orthorhombic TaWCN in No. 25, neutral tantalum vacancy (VTa), calculated in a cell of 32 atoms
functional: GGA-PBE
mean outward shift of the defect site's first shell of neighbours: 0.096 Å
largest shift of a host atom: 0.153 Å

hexagonal BN in No. 187, neutral boron vacancy (VB) (site 2 of 2), calculated in a cell of 36 atoms
functional: rev-vdW-DF2
mean outward shift of the defect site's first shell of neighbours: 0.086 Å
largest shift of a host atom: 0.086 Å

alpha-cristobalite SiO₂, neutral silicon vacancy (VSi), calculated in a cell of 24 atoms
functional: GGA-PBE
mean outward shift of the defect site's first shell of neighbours: -0.179 Å
largest shift of a host atom: 0.503 Å

trigonal AuCu₂I₃ in No. 156, neutral copper vacancy (VCu) (site 4 of 4), calculated in a cell of 36 atoms
functional: GGA-PBEsol
mean outward shift of the defect site's first shell of neighbours: -0.008 Å
largest shift of a host atom: 0.089 Å

trigonal TaW₃S₆Te₂ in No. 156, neutral tellurium vacancy (VTe) (next to 3 W), calculated in a cell of 36 atoms
functional: PBE+D3(BJ)
mean outward shift of the defect site's first shell of neighbours: -0.077 Å
largest shift of a host atom: 0.098 Å

tetragonal LaYCuO₄ in No. 107, neutral lanthanum vacancy (VLa), calculated in a cell of 35 atoms
functional: GGA-PBEsol
mean outward shift of the defect site's first shell of neighbours: 0.103 Å
largest shift of a host atom: 0.174 Å

orthorhombic MoB₄ in No. 71, neutral molybdenum vacancy (VMo), calculated in a cell of 25 atoms
functional: GGA-PBEsol
mean outward shift of the defect site's first shell of neighbours: -0.053 Å
largest shift of a host atom: 0.080 Å

trigonal MgZn₅O₆ in No. 156, neutral zinc vacancy (VZn) (site 5 of 5), calculated in a cell of 36 atoms
functional: GGA-PBEsol
mean outward shift of the defect site's first shell of neighbours: 0.238 Å
largest shift of a host atom: 0.241 Å